DFT results

compound	symmetry	case	method	lowest zone-centre optic mode frequency (negative when imaginary) [cm-1]
Ba2ZrTiO6	Fm-3m	+1% uniaxial strain along [110]	PET-OMat-S+D3(BJ) (machine-learned potential)	82.73